Ba6Sr2MgCa3 (Imm2, orthorhombic) by GAM → lowest zone-centre optic mode frequency (negative when imaginary) 25.44 cm⁻¹
Ga2AlBP4 (Amm2, orthorhombic), -4.5% [010] uniaxial strain by DFT-r2SCAN → lowest zone-centre optic mode frequency (negative when imaginary) 83.33 cm⁻¹
Cs3HF2 (P-3m1) by DFT-PBEsol → lowest zone-centre optic mode frequency (negative when imaginary) 37.47 cm⁻¹
LiK2BiBr6 (R-3), on the lattice of LiK2BiCl6 by WC → lowest zone-centre optic mode frequency (negative when imaginary) 11.79 cm⁻¹